r2SCAN predicts that ZnMgGeS4 (I-4, #82) (under uniaxial strain of +1.2% in the [110] direction) has a lowest q = 0 optical phonon frequency ν_opt (minus sign if imaginary) of 108.7 cm^-1, an average high-frequency dielectric constant of 5.018 and a polarization-averaged long-wavelength refractive index of 2.240.
PBEsol predicts that Pd3TiSi8 (Pm-3m, #221) has an enthalpy of formation of -0.20 eV per atom.
vdW-DF-cx gives Ir2CaSiGe (I4mm, #107) a mean atomic volume of 17.2 Å³ per atom.
PBEsol predicts that Al4GaInP2As4 (Cm, #8) (biaxially strained by +3% in the (100) plane, cell otherwise fixed) (remark: doubtful) has a static dielectric constant κ of 13.3.
HSE06 gives Al3InN2As2 (P3m1, #156) a calculated electronic band gap of 0.00 eV.
r2SCAN gives GaZn2PN4 (I-4, #82) a lowest q = 0 optical phonon frequency ν_opt (minus sign if imaginary) of 174.4 cm^-1.
HSE06 gives W2TaB6 (R-3m, #166) (remark: without LO-TO splitting) a top zone-centre optical mode of 913 cm^-1.
HSE06 gives AlRuNb (Cmcm, #63) a calculated electronic band gap of 0.00 eV.
r2SCAN predicts that Hf2ScB6 (P6/mmm, #191) has a bulk modulus K of 240 GPa.
LDA predicts that TiCuAl2 (P4/mmm) has a lowest q = 0 optical phonon frequency ν_opt (minus sign if imaginary) of 163.7 cm^-1.
PBEsol predicts that Hg4Se3Te (R-3m, #166) has a mean atomic volume of 23.8 Å³ per atom.
rev-vdW-DF2 predicts that In2Sc3YN6 (P3m1, #156) has a mean atomic volume of 12.4 Å³ per atom.